O(2×1)/Mo(110) with threefold-hollow adsorption at θ_O = 0.5, C atom (in C11H13Hf; bonded to H, 2 C and Hf; one of 10 alike) of reacted HfCp2Me2 (split into C11H13Hf (on O) and CH3 (on Mo)), surface coverage 0.89 nm⁻²
functional: RPBE ΔSCF on r²SCAN+rVV10 geometries
remark: its lab check passed, but had no case like this; other products may be lower
carbon 1s electron binding energy below the Fermi level after calibration against a single experimental peak: 284.59 eV

clean (0001) surface of ruthenium, C atom (in C2H5; bonded to 2 H and C, and to 2 Ru of the surface) of reacted GaEt3 (split into C2H5Ga (on Ru) and 2 × C2H5 (on Ru)), surface coverage 0.99 nm⁻²
functional: PBEsol ΔSCF on r²SCAN+rVV10 geometries
remark: its lab check passed, but had no case like this; other products may be lower
carbon 1s electron binding energy below the Fermi level after calibration against a single experimental peak: 284.19 eV

amorphous SiO2 bearing 4.1 OH groups per square nanometer, C atom (in C3H9OSi; bonded to 3 H and O) of the adsorbed product of the step O-H* + SiMe3(OMe) → O-SiMe2(OMe)* + CH4, surface coverage 0.69 nm⁻²
functional: HSE06 ΔSCF on r²SCAN+rVV10 geometries
remark: its lab check passed, but had no case like this; one small patch, and a learned potential made the glass; the surface is metastable, as it has a lower form; the product may have lower forms
C 1s XPS peak position on a binding-energy scale zeroed at the adsorbate-free surface's vacuum level and calibrated with one measured line: 292.23 eV

clean (100) surface of silicon with p(2×2) ordering of buckled dimers, C atom (in CH3; bonded to 3 H, and to Si of the surface) of reacted AlMe3 (split into C2H6Al (on Si) and CH3 (on Si)), surface coverage 0.85 nm⁻²
functional: PBEsol ΔSCF on r²SCAN+rVV10 geometries
remark: its lab check passed, but had no case like this; other products may be lower
C 1s XPS peak position on a binding-energy scale zeroed at the adsorbate-free surface's vacuum level and calibrated with one measured line: 288.90 eV

amorphous Al2O3 bearing 7.2 OH groups per square nanometer, C atom (bonded to 2 O and C) of intact adsorbed tBuCOOH, surface coverage 0.90 nm⁻²
functional: HSE06 ΔSCF on r²SCAN+rVV10 geometries
remark: one small patch, and a learned potential made the glass; the surface is metastable, as it has a lower form; less sure, as electrons probably drifted into a level that the hole pulls down
C 1s XPS peak position on a binding-energy scale zeroed at the adsorbate-free surface's vacuum level and calibrated with one measured line: 295.06 eV

gaseous 2-butyne, C atom (bonded to 3 H and C; one of 2 alike), gas phase, single molecule
functional: PBEsol ΔSCF on r²SCAN+rVV10 geometries
C 1s CEBE (vs. vacuum, calibrated to one measured line): 291.39 eV
C 1s BE shift from C with 4 bonded H neighbors in CH4 vapor: 0.55 eV

aminated (001) surface of monoclinic HfO2 with 3.8 bridging NH2 and 3.8 bridging OH groups per nm², C atom (bonded to 2 H, C and S) of intact adsorbed EtSH, surface coverage 0.95 nm⁻²
functional: r²SCAN ΔSCF on r²SCAN+rVV10 geometries
remark: its lab check passed, but had no case like this; the surface is metastable, as it has a lower form
C 1s XPS peak position on a binding-energy scale zeroed at the adsorbate-free surface's vacuum level and calibrated with one measured line: 290.67 eV